First-principles data

According to DFT (r2SCAN), Co8Mn7CrS16 in P-4 has a shear modulus of 23 GPa and a Young's modulus of 61 GPa.